Simulation summary

Calculations on Zr3Au on GaP(001) with r²SCAN yield an interfacial energy of -0.36 J m⁻². With a dielectric-dependent hybrid + spin-orbit coupling, we obtain for SrTiO3/BaTiO3 on NdScO3(001) (remark: this method failed a lab check: barrier for electrons) an electron barrier from the first layer into the second layer of -0.179 eV. With r2SCAN with HSE06's opening, we obtain for amorphous SiO2/largely crystalline HfO2 with a mixed oxide layer of 50% Be and 50% La at 3.6×10¹⁴ cations/cm² (remark: a learned potential made the glass; this method failed its lab check) a calculated slab band gap of 5.019 eV. With r2SCAN+rVV10, we obtain for rock-salt TbAs(100) on a cubic AlAs(110) substrate (remark: this method failed a lab check: work of separation) a work of separation of 0.58 J m⁻². Calculations on C substituting for Ge or Si at the Si0.5Ge0.5/Si(111) heterointerface (1.95×10¹⁴ atoms/cm²) with r²SCAN (remark: the alloy is an ordered stand-in) yield a relative energy E_rel at the silicon site in the 1st atomic plane of Si0.5Ge0.5 (main interface site taken as zero) of 0.00 eV, an energy at the Ge site in bulk Si0.5Ge0.5 relative to the main interface site of 0.13 eV and an energy at the Si site in bulk Si0.5Ge0.5 relative to the main interface site of 0.13 eV. With r2SCAN+rVV10, we obtain for the Rh(111)/β-YF3-structured YF3(010) interface a film–substrate separation of 2.63 Å. With r2SCAN+rVV10 with HSE06 band edges, we obtain for In(101) on ZrO2(110) (polar orthorhombic hafnia structure) an n-type Schottky barrier height of 1.76 eV. Calculations on the Ga0.25Al0.75N–Al0.8125In0.1875N heterointerface, strained to GaN (0001) with HSE06 + spin-orbit coupling yield an electron barrier from the first layer into the second layer of -0.622 eV, a calculated energy gap of the first layer of 4.544 eV and a calculated energy gap of the second layer of 3.668 eV.